DFT results

Task: estimate the r2SCAN result for tetragonal intermetallic Cu4AgAl5 (P4/mmm) (uniaxial strain ∥ [110]: +1.2%).
Answer: density of states within about 0.2 eV of the Fermi level 0.285 states/eV per atom

Task: estimate the PET-OMat-S (machine-learned potential) result for tetragonal intermetallic Ti2CoAl5 (P4/mmm) (at 4.5 GPa).
Answer: volume 14.4 Å³/atom

Task: estimate the HSE06 result for Z phase (CrNbN) (under biaxial strain of -0.8% in the (100) plane).
Answer: theoretical band gap 0.00 eV

Task: estimate the SevenNet-l3i5 (machine-learned potential) result for BaPt2Ge (P63/mmc).
Answer: elastic constant C44 12.15 GPa, Poisson's ratio (Hill average) 0.398, longitudinal speed of sound in a polycrystal 3.317 km/s, transverse speed of sound in a polycrystal 1.365 km/s and elastic Debye temperature 158.4 K

Task: estimate the RPA@r²SCAN result for TiN2 (Pnnm).
Answer: energy of formation -0.55 eV/atom

Q: What does MACE-MPA-0 (machine-learned potential) give for trigonal intermetallic Co2Cu7 (P-31m)?
A: The bulk modulus is 139 GPa.

Q: What does r²SCAN+D3(BJ) give for C2H6Cl2STe (P21)?
A: The volume is 15.1 Å³/atom.

Task: estimate the LDA result for trigonal vanadium iron aluminum carbide V3FeAl2C2 (P3m1) (under biaxial strain of +2% in the (0001) plane).
Answer: theoretical band gap 0.00 eV

Q: What does PBEsol give for monoclinic lanthanum nickel gallium oxide La2NiGaO6 (C2/m) ((001)-layered antiferromagnetic order)?
A: The largest spin moment on one atom is 0.682 μB and the energy relative to the ferromagnetic start is 10.17 meV per Ni atom.

Q: What does rSCAN give for orthorhombic Hg3BeSe2Te2 (Pmm2)?
A: The energy of formation is -0.27 eV/atom.

Task: estimate the r2SCAN result for rhombohedral intermetallic TiW2Mo3Co7 (R3m).
Answer: net moment 0.76 μB/atom

Task: estimate the PET-OMat-S (machine-learned potential) result for orthorhombic intermetallic Zr3Fe2Cu (Cmmm) (under biaxial strain of +2% in the (001) plane).
Answer: energy relative to the unstrained cell 8.234 meV/atom and mean in-plane stress, positive in tension 4.024 GPa

Q: What does r2SCAN give for rhombohedral intermetallic Mn2Co4AlSn (R-3m)?
A: The transverse speed of sound in a polycrystal is 3.519 km/s and the elastic Debye temperature is 504.5 K.

Task: estimate the r2SCAN result for orthorhombic magnesium cadmium zinc telluride MgCdZn2Te4 (Amm2).
Answer: energy of formation -0.67 eV/atom

Task: estimate the r²SCAN+D4 result for C7H5NTe5 (P-1) (remark: doubtful: the gap is so narrow that the bands may be inverted).
Answer: mean electron mass 1.17 m_e

Q: What does SOGGA give for tetragonal NiPdYBaO5 (P4mm) (at 7.5 GPa)?
A: The volume is 11.9 Å³/atom.